product complex of the vapor-phase ligand redistribution Ta(CH3)4Cl + Al(CH3)3 → Ta(CH3)5 + Al(CH3)2Cl, singlet state
functional: ωB97X-D3(BJ)
entropy with respect to the infinitely separated reactants (298 K, 1 bar): -215.8 J/(mol K)
Hirshfeld partial charge summed over the first reactant's atoms: 0.07 e

Mo (Im-3m), ordered alloy with Mg on 1 of 16 Mo sites, neutral Mo15Mg cell of symmetry Pm-3m, in tension along [100], other stresses relaxed
functional: RPBE
Cauchy stress at 1% tensile strain: 3.07 GPa
Cauchy stress at 2.5% tensile strain: 7.30 GPa
Cauchy stress at 5% tensile strain: 13.4 GPa
Cauchy stress at 7.5% tensile strain: 18.1 GPa
Cauchy stress at 10% tensile strain: 21.6 GPa
Cauchy stress at 12.5% tensile strain: 23.1 GPa